DFT results

compound  symmetry  case  functional  remark  substitution energy [eV]
TaNb3Fe8  R3m  Al substituting for Fe (site 2 of 4), 1 in 32  GGA-PBEsol  -  -0.52
hexagonal In2PdPtTi2  P-6m2  Pb-for-In substitution (next to 3 Pd, 2 Pt and 6 Ti), 1 in 12  HSE  doubtful  0.72
tetragonal IrNbSr  P4/nmm  Zr-for-Nb substitution, 1 in 8  rev-vdW-DF2  doubtful: it includes the strain energy of another functional's geometry  -0.70
Ga7P2As3Sb2  P1  Cd substituting for Ga (site 7 of 7), 1 in 14  GGA-PBEsol  -  0.74
orthorhombic ordered Sn0.25Ge0.375Si0.375  Amm2  As-for-Sn substitution, 1 in 8  r²SCAN+rVV10+SOC  -  0.33
beta-indium sulfide  -  Ge-for-In substitution (site 1 of 3), 1 in 16  MACE-MPA-0 (machine-learned potential)  -  1.18
In2Al2N3Sb  Pm  C substituting for N (site 3 of 6), 1 in 12  r²SCAN+D3(BJ)  doubtful: it includes the strain energy of another functional's geometry  1.80
orthorhombic Zn4As2Se  Cmcm  Bi-for-As substitution (6-fold site), 1 in 8  HSE  doubtful: it includes the strain energy of another functional's geometry  1.07
monoclinic Al5Ti  C2/m  In-for-Al substitution (site 1 of 3), 1 in 30  r²SCAN+SOC  doubtful: it includes the strain energy of another functional's geometry  0.79
orthorhombic Sn2InBr5  Fmmm  Zn-for-In substitution, 1 in 4  SOGGA  doubtful: it includes the strain energy of another functional's geometry  1.87
monoclinic ordered NbAs0.5P0.5  C2  C-for-P substitution (site 2 of 2), 1 in 9  r²SCAN+SOC  -  2.79
3R-silver indium oxide  -  Cd-for-In substitution, 1 in 7  DFT-LDA  doubtful: it includes the strain energy of another functional's geometry  2.46
tetragonal molybdenum iron boride  P4/mbm  Al-for-B substitution, 1 in 12  r²SCAN  -  2.57
triclinic ordered Sn0.5Ge0.5Se2  P1  Sb-for-Se substitution (site 3 of 4), 1 in 24  r²SCAN  doubtful  1.43
double perovskite lanthanum zinc titanate  -  Se-for-O substitution (site 3 of 3), 1 in 24  GGA-PBEsol  -  4.95
SrSiO3  Pm-3m  Se substituting for O, 1 in 24  r²SCAN+D3(BJ)  -  7.50